DFT results

Calculations on a Va(W) center in Aurivillius-phase Bi2W2O9 (Pbcn, orthorhombic) with r²SCAN with HSE06 band edges yield a ZPL energy for electron capture by the -5 charge state of 1.80 eV, a relaxation energy for electron capture in charge state -5 of 1.10 eV, a mean energy of the phonons coupled to electron capture by a center of charge -5 of 47 meV, a lower-bound estimate of the Huang–Rhys parameter S for electron trapping in charge state -5 of 23.5, a classical CC-diagram barrier to nonradiative electron trapping by a defect of charge -5 of 0.11 eV and a PL peak position for radiative electron capture by the -5 charge state of 0.70 eV.

Calculations on a (101) slab of potassium sodium iron oxide K2NaFeO3 (Cmme, orthorhombic) (KFe termination above 2 O, from the bulk band edges) with r²SCAN+U yield an E_vac − E_CBM of 0.49 eV.

Calculations on a Mg(Cu) center in wurtzite-stannite Cu2CdSiSe4 with r²SCAN with HSE06 band edges (remark: further charges may be stable) yield a trap level E_t − E_v (0/+) of 1.55 eV and a trap depth E_c − E_t (0/+) of 0.02 eV.

With r²SCAN with HSE06 band edges, we obtain for a La(Hf) center in hafnium oxide HfO2 (Pca21, orthorhombic) (in the growth that favours it most) an E_f(q = +1, E_F = E_VBM) of 2.96 eV, an E_f(q = 0, E_F = E_VBM) of 2.97 eV and an E_f(q = -1, E_F = E_VBM) of 3.79 eV.

With r²SCAN+rVV10 with HSE06 band edges, we obtain for a Nb(Mo) center in zirconium molybdenum oxide ZrMo2O8 (C2/m, monoclinic) an emission bandwidth at 300 K for electron capture by a center of charge 0 of 0.73 eV.

With r²SCAN+rVV10 with HSE06 band edges, we obtain for interstitial H in Ba2Sr3As4 (P21/c) (remark: further charges may be stable) a trap level E_t − E_v (-/+) of 0.56 eV and a trap depth E_c − E_t (-/+) of 0.73 eV.

With r2SCAN meta-GGA, we obtain for a (100) slab of yttrium zirconium nitride YZr4N4 (I4/m, tetragonal) (Y termination above ZrN) a work function φ of 2.57 eV.

With r²SCAN+rVV10, we obtain for a (10-1)-oriented In4(P2S6)3 surface (P21/c, monoclinic) (S (out of In2P2S6) termination above PS3 (out of InP2S6), InPS3 (out of InP2S6), In2P2S5 (out of In2P2S6) and InP2S6, from the bulk band edges) an ionisation energy of 6.61 eV.